Calculated properties

We ran DFT (r2SCAN) on F segregated at the Σ5 (310)[001] symmetric tilt grain boundary in fcc Ir (A = 0.94 nm² per solute) (remark: not checked against measurements; a lower, rearranged form isn't counted) and found that its surface segregation energy from a substitutional site in bulk Ir, solute left at its as-cleaved site (negative if bound) is -4.09 eV.